Calculated properties

We ran DFT-r2SCAN on ordered RbSbS0.5TeSe0.5 (P1) (remark: doubtful: the cell and its end members may not have kept one structure) and found that its energy of mixing from Rb2Sb2SSe3 and Rb2Sb2STe3 in the P1 structure is 13.66 meV/atom.